Calculated properties

Within ωB97M-V/SMD//B3LYP-D4, the reaction in water in which H₂O₂, acting with the H₃O⁺ cation, oxidizes the Ga–P bond of Ga(OH)₂(H₂O)-PH₂ (a molecular model of GaP) (stepwise oxidation by 1 molar preassociated etchant with 3 added explicit waters) (remark: this method missed its lab check; the change with temperature is unreliable; probably too high, as this functional overestimates saddles with a long O-O bond; the metal has fewer neighbors than in many solids, so may react far more easily than its film; the metal may hold too few waters; ωB97M-V's barriers on metals are below measured ones) is found to have a Gibbs energy barrier at 80 °C (largest rise from the reactants or any minimum reached first) of 108.6 kJ/mol and a log10 of the Eyring rate per bond in s⁻¹ (80 °C, 1 mol/L of preassociated etchant) of -3.2.
Within ωB97M-V/SMD//B3LYP-D4, Zr-O bond breaking by F⁻(aq) in ZrO₂ modeled as a Zr(OH)₃-OZr(OH)₃ cluster (pathway with the entering group first bound to the metal, at 1 M etchant with 3 more explicit waters) (remark: this method missed its lab check; the change with temperature is unreliable; the metal has fewer neighbors than in many solids, so may react far more easily than its film; the metal may hold too few waters; ωB97M-V's barriers on metals are below measured ones; forms with a further bridge, which can be much lower, were left out) is found to have a Gibbs energy barrier at 80 °C (largest rise from the reactants or any minimum reached first, even off the path) of 55.2 kJ/mol and a log10 of the Eyring rate per bond in s⁻¹ (80 °C, 1 mol/L of etchant) of 4.7.
Within ωB97M-V/SMD//B3LYP-D4, the cleavage of the Ge–H bond in the Ge(SiH₃)₂(OH)–H cluster model of SiGe by OH⁻ in aqueous solution (1 M etchant, 3 more waters treated explicitly, associative channel) (remark: this method missed its lab check; the change with temperature is unreliable; rough, as its top isn't a saddle; ωB97M-V's barriers for Ge and SiGe are far above those from measured etch rates) is found to have a Gibbs energy barrier at 80 °C (largest rise from the reactants or any minimum reached first) of 108.0 kJ/mol and a log10 of the Eyring rate per bond in s⁻¹ (80 °C, 1 mol/L of etchant) of -3.1.
the aqueous cleavage of the Si-O bond of Si(OH)2-O in the ring Si(OH)2O(Si(OH)2O)3 (a cluster model of SiO2) by HF with H3O⁺ (extra explicit H2O: 3, etchant: 1 mol/L, preassociated, mechanism: associative) was studied in ωB97M-V/SMD//B3LYP-D4 (remark: this method missed its lab check; the change with temperature is unreliable), where its Gibbs energy barrier at 80 °C (largest rise from the reactants or any minimum reached first) equals 57.7 kJ/mol and its log10 of the Eyring rate per bond in s⁻¹ (80 °C, 1 mol/L of preassociated etchant) equals 4.3.